DFT results

## Pd7Cd in Fm-3m, +1.2% biaxial strain in the (110) plane
HISS results
mean atomic volume: 15 A^3/atom

## VPt₄Ge₃ in I4/mmm, on the lattice of VRu4Ge3
GGA-PBEsol results
remark: doubtful
spin-orbit-induced magnetic anisotropy energy (positive for an easy axis): 0.033 meV atom⁻¹

## Ge2HfSe2Te2 in C2/m
rev-vdW-DF2 results
ρ_calc: 6.190 g/cm³
nearest-neighbor distance averaged over all atoms: 2.650 Å
length of lattice vector a: 12.85 Å
b-axis length: 3.814 Å
cell length c: 9.257 Å
interaxial angle β in the conventional cell: 119.4 deg

## LaAu₅ in F4̄3m
r²SCAN results
bulk modulus: 121 GPa